First-principles data

r2SCAN+SOC predicts that tetragonal MgTiIrPt in I-4m2 has a ΔE_f of -0.87 eV atom⁻¹. SevenNet-l3i5 (machine-learned potential) gives orthorhombic TaNbSi in Fmmm a softest optical mode frequency at q = 0 (negative if unstable) of 86.80 cm⁻¹. HSE predicts that trigonal Ba2SrAs2 in P-3m1 (-0.75% biaxial strain in the (0001) plane) has a softest optical mode frequency at q = 0 (negative if unstable) of 70.23 cm⁻¹. HSE03 predicts that Pb4CdSTe4 in R3m has a calculated bandgap energy of 0.75 eV.